Within r2SCAN, ScNb2Pd9 [#139] is found to have an average volume per atom of 15.5 A^3/atom.
Within r2SCAN, LaPdCuSn2 [#129] is found to have an average volume per atom of 22.1 A^3/atom.
Within r2SCAN, Nb2Rh4Zn3 [#12] is found to have an average volume per atom of 14.5 A^3/atom.
Rb2Zn3RuF12 [R-3m] was studied in r2SCAN, where its average volume per atom equals 15.8 A^3/atom.
NaAg2F3 [#59] was studied in r2SCAN, where its average volume per atom equals 13.7 A^3/atom.
Within r2SCAN, Hf2PtZn [P4/mmm] is found to have an average volume per atom of 17.9 A^3/atom.
Within r²SCAN+rVV10, Rb4SmTm3Se8 [#166] is found to have an average volume per atom of 29.7 A^3/atom.
Within r2SCAN, Mg2CuIn3 [#63] is found to have an average volume per atom of 21.3 A^3/atom.